Ca3Ni2Pt7 (space group R-3m) was studied in r2SCAN, where its magnetic moment equals 0.00 μB per atom.

Within r2SCAN+rVV10, Ba6As3O2 (space group I4/mmm) is found to have a states at the Fermi level of 0.60 per eV per atom.

Within HSE06, Cu2ZnSnTe3Se (space group Cm) is found to have a computed band gap of 0.40 eV.

Within r2SCAN, Fe2AlSi (space group P4/mmm) is found to have a shear modulus of 140 GPa, a Young's modulus of 349 GPa, a Poisson ratio of 0.25, a density of 6.43 g/cm³, a hydrostatic bulk modulus of 233 GPa and a universal anisotropy index of 0.16.

Ag7CoF12 (space group P-1, No. 2) was studied in r2SCAN+U, where its magnetic moment equals 0.10 μB per atom.

Within r2SCAN, Y2PtGe3 (space group Fmmm, No. 69) is found to have a states at the Fermi level per eV per atom of its element (Y 4d) of 0.81, a states at the Fermi level per eV per atom of its element (Pt 5d) of 0.25, a states at the Fermi level per eV per atom of its element (Ge 4s) of 0.020 and a states at the Fermi level per eV per atom of its element (Ge 4p) of 0.16.

Sr3H5Br (space group Cmcm, No. 63) was studied in r2SCAN, where its volume equals 17.3 Å³ per atom.

Sr3Nb2O7 (space group I4/mmm, No. 139) was studied in r2SCAN (remark: metallic, and in good metals electrons carry most of the heat), where its bulk over shear modulus equals 2.04, its longitudinal sound speed equals 6.86 km/s, its transverse sound speed equals 3.74 km/s, its mean sound speed equals 4.17 km/s, its Debye temperature equals 515 K and its minimum lattice thermal conductivity equals 1.4 W/(m K).

SrMg3In9 (space group C2/m, No. 12) was studied in r2SCAN, where its mean Bader basin volume (Sr) equals 22.5 Å³, its mean Bader basin volume (Mg) equals 8.0 Å³ and its mean Bader basin volume (In) equals 32.1 Å³.

V3Mo3Al2 (space group R32, No. 155) was studied in r2SCAN, where its field gradient Vzz (V) equals 2.45 ×10²¹ V/m², its field gradient's asymmetry (V) equals 0.26, its quadrupole coupling size (V) equals 3.07 MHz, its highest NQR line (V) equals 0.654 MHz, its field gradient Vzz (Mo) equals 15.9 ×10²¹ V/m² and its field gradient's asymmetry (Mo) equals 0.10.

CsMgMn2Cl8 (space group P-3, No. 147) was studied in r2SCAN+U+rVV10, where its nearest neighbours (Mn–Cl) equals 2.26 Å, its nearest neighbours (Mg–Cl) equals 2.50 Å and its nearest neighbours (Cs–Cl) equals 3.61 Å.

Within r2SCAN shifted to the HSE06 gap, Mg2GaCr3S8 (space group R-3m, No. 166) is found to have a refractive index at 589 nm (across c) of 2.91 and a refractive index at 589 nm (along c) of 2.87.

MgMnO(AsO4) (space group P212121, No. 19) was studied in r2SCAN+U, where its bulk over shear modulus equals 2.28, its longitudinal sound speed equals 5.08 km/s, its transverse sound speed equals 2.67 km/s, its mean sound speed equals 2.98 km/s, its Debye temperature equals 380 K and its minimum lattice thermal conductivity equals 1.1 W/(m K).

Within r2SCAN, RbBe2AlF8 (space group R-3m, No. 166) is found to have a quadrupole coupling size (Be) of 0.584 MHz, a highest NQR line (Be) of 0.292 MHz, a field gradient Vzz (Al) of 0.046 ×10²¹ V/m², a field gradient's asymmetry (Al) of 0.00, a quadrupole coupling size (Al) of 0.165 MHz and a highest NQR line (Al) of 0.049 MHz.

Sr(IO3)2·H2O (space group C2/c, No. 15) was studied in r2SCAN, where its formation energy equals -1.11 eV per atom. Measurements on Sr(IO3)2(H2O) (phase not stated) find a formation enthalpy of -1313 kJ/mol.

Sr2Ir4GeAs3 (space group P-4m2, No. 115) was studied in r2SCAN, where its interband ε2 (3 eV) equals 9.3 and its interband ε2 (5 eV) equals 6.5.